DFT results

1. LaRh2B2C (space group No. 139): DFT (PBEsol) V/N 12.7 Å^3/atom